{"formula": "AlRbSe2", "sg": "I4/mcm, #140", "xc": "mTASK", "remark": "doubtful", "harmonic average of the effective mass of holes over crystal directions [m0]": 0.881}
{"formula": "Cd2Cs4S3Se", "sg": "Cm, #8", "xc": "r²SCAN+D3(BJ)-ATM", "remark": "doubtful", "harmonic average of the effective mass of holes over crystal directions [m0]": 1.881}